Computed values

MnCo6As4 (P-6m2), (10-11) surface | r²SCAN | E_surf 1.23 J m⁻²